Simulation summary

Within r2SCAN, BaMgZn₂Ge₂ (#164) is found to have a real part of the dielectric function at 633 nm of 19 and an imaginary part of the dielectric constant at a wavelength of 633 nm of 19. Within r2SCAN, Sc₄RuIn₃ (#123) is found to have a real part of the dielectric function at 633 nm of 3.0 and an imaginary part of the dielectric constant at a wavelength of 633 nm of 21. Within r2SCAN, HfTiCu2Ge4 (P4mm) is found to have a real part of the dielectric function at 633 nm of 3.7 and an imaginary part of the dielectric constant at a wavelength of 633 nm of 24. Within r2SCAN, CaIrGa₅ (#123) is found to have a real part of the dielectric function at 633 nm of -8.4 and an imaginary part of the dielectric constant at a wavelength of 633 nm of 27. Within r2SCAN, Ta₆Nb₂Au (#12) is found to have a real part of the dielectric function at 633 nm of -11 and an imaginary part of the dielectric constant at a wavelength of 633 nm of 25. YScW₄ (#216) was studied in r2SCAN, where its real part of the dielectric function at 633 nm equals 6.7 and its imaginary part of the dielectric constant at a wavelength of 633 nm equals 30. Hf₆ZnIn₅ (#65) was studied in r2SCAN, where its real part of the dielectric function at 633 nm equals 3.7 and its imaginary part of the dielectric constant at a wavelength of 633 nm equals 16. BaIr₄In₆ (#121) was studied in r2SCAN, where its real part of the dielectric function at 633 nm equals 3.4 and its imaginary part of the dielectric constant at a wavelength of 633 nm equals 12. Rh₂BiSb (#187) was studied in r2SCAN, where its real part of the dielectric function at 633 nm equals -6.5 and its imaginary part of the dielectric constant at a wavelength of 633 nm equals 12. MgRuIn (Cmcm) was studied in r2SCAN, where its real part of the dielectric function at 633 nm equals 9.0 and its imaginary part of the dielectric constant at a wavelength of 633 nm equals 18. Ba₃In₂Sn₂ (#12) was studied in r2SCAN, where its real part of the dielectric function at 633 nm equals 7.8 and its imaginary part of the dielectric constant at a wavelength of 633 nm equals 13. Within r2SCAN, Ca2Pd5Zn5 (Pmmm) is found to have a real part of the dielectric function at 633 nm of -11 and an imaginary part of the dielectric constant at a wavelength of 633 nm of 13. Within r2SCAN, YPtAl₁₁ (#12) is found to have a real part of the dielectric function at 633 nm of -27 and an imaginary part of the dielectric constant at a wavelength of 633 nm of 29. Within r2SCAN, Mg3Ir2In2 (R-3m) is found to have a real part of the dielectric function at 633 nm of -2.8 and an imaginary part of the dielectric constant at a wavelength of 633 nm of 18. Nb₄NiInC₂ (#187) was studied in r2SCAN, where its real part of the dielectric function at 633 nm equals 5.0 and its imaginary part of the dielectric constant at a wavelength of 633 nm equals 23. Mg₂Pd₉Bi (#123) was studied in r2SCAN, where its real part of the dielectric function at 633 nm equals -7.5 and its imaginary part of the dielectric constant at a wavelength of 633 nm equals 26. Ti₂V₃Ru (#166) was studied in r2SCAN, where its real part of the dielectric function at 633 nm equals -11 and its imaginary part of the dielectric constant at a wavelength of 633 nm equals 35. Ba₃Pd₃Au₂ (#63) was studied in r2SCAN, where its real part of the dielectric function at 633 nm equals 2.2 and its imaginary part of the dielectric constant at a wavelength of 633 nm equals 12. TaSe₂S (#63) was studied in r²SCAN+rVV10, where its real part of the dielectric function at 633 nm equals 4.9 and its imaginary part of the dielectric constant at a wavelength of 633 nm equals 7.5. Within r2SCAN, CaAgGa₃ (#63) is found to have a real part of the dielectric function at 633 nm of -3.9 and an imaginary part of the dielectric constant at a wavelength of 633 nm of 16. KH₂C₁₀O₈S₄ (#2) was studied in r2SCAN, where its real part of the dielectric function at 633 nm equals 4.8 and its imaginary part of the dielectric constant at a wavelength of 633 nm equals 0.60. ScTi2Ir3 (P4/mmm) was studied in r2SCAN, where its real part of the dielectric function at 633 nm equals 16 and its imaginary part of the dielectric constant at a wavelength of 633 nm equals 35. Mn₂FeCo₂IrAl₂ (#115) was studied in r2SCAN, where its real part of the dielectric function at 633 nm equals 7.2 and its imaginary part of the dielectric constant at a wavelength of 633 nm equals 23. Pt₅Zn₄In (#123) was studied in r2SCAN, where its real part of the dielectric function at 633 nm equals -5.1 and its imaginary part of the dielectric constant at a wavelength of 633 nm equals 13. Within r2SCAN, Ir₄PdAl₅ (#123) is found to have a real part of the dielectric function at 633 nm of -2.8 and an imaginary part of the dielectric constant at a wavelength of 633 nm of 13. Within r2SCAN, Sc₄Ag₃Au₂ (#164) is found to have a real part of the dielectric function at 633 nm of -6.0 and an imaginary part of the dielectric constant at a wavelength of 633 nm of 10. Within r²SCAN+rVV10, ZrTaSe₄ (#10) is found to have a real part of the dielectric function at 633 nm of 2.0 and an imaginary part of the dielectric constant at a wavelength of 633 nm of 11. Within r2SCAN, Co₂IrSb₆ (#162) is found to have a real part of the dielectric function at 633 nm of 17 and an imaginary part of the dielectric constant at a wavelength of 633 nm of 21. Within r2SCAN, YIr2In5 (Immm) is found to have a real part of the dielectric function at 633 nm of 2.8 and an imaginary part of the dielectric constant at a wavelength of 633 nm of 19. LaPtZn₂Ge (#44) was studied in r2SCAN, where its real part of the dielectric function at 633 nm equals -2.3 and its imaginary part of the dielectric constant at a wavelength of 633 nm equals 14. Sc₄MgPd₅ (#123) was studied in r2SCAN, where its real part of the dielectric function at 633 nm equals -6.5 and its imaginary part of the dielectric constant at a wavelength of 633 nm equals 6.4. Within r2SCAN, TbMn6Sn6 (P6/mmm) is found to have a real part of the dielectric function at 633 nm of -3.8 and an imaginary part of the dielectric constant at a wavelength of 633 nm of 19.